* diamond cubic Si (space group Fd-3m), Zn-Cu pair (Zn_Si–Cu_i), charge +1, spin 1, about C3v symmetry, nucleus: Si with 4 Si at 2.35 to 2.38 Å and 1 Cu at 2.55 Å, 2.35 Å from the atom with the most spin, mean of 3 alike: DD-PBE0 on HSE06 geometries (remark: the ground state is unsure; probably depends on the cell's size; the isotropic part lacks core polarization) A_iso(²⁹Si) 3.83 MHz, b(²⁹Si) (A∥ = a + 2b) -0.95 MHz